Computed values

Task: estimate the r2SCAN-L result for Mg4Pt3Cd in P4/mmm.
Answer: average DOS within approximately ±0.2 eV of the Fermi level 0.320 states/eV per atom

Q: What does rev-vdW-DF2 give for Ta₂PtTe₆ in C2/m?
A: The average DOS within approximately ±0.2 eV of the Fermi level is 0.502 states/eV per atom.

Q: What does r2SCAN meta-GGA give for CuCaOS in P4/nmm (remark: doubtful)?
A: The average DOS within approximately ±0.2 eV of the Fermi level is 0.934 states/eV per atom.

Task: estimate the DFT (PBEsol) result for MoCo4Al5 in P4/mmm (+1.2% biaxial strain in the (001) plane).
Answer: average DOS within approximately ±0.2 eV of the Fermi level 0.669 states/eV per atom, elastic strain energy 2.946 meV/atom and average in-plane stress (tensile positive) 3.351 GPa